Simulation summary

zinc-blende gallium(III) antimonide (F4̄3m, #216), W_Ga
functional: r²SCAN+rVV10
net atomic charge of W from Bader analysis, defect charge state +1: 0.56 e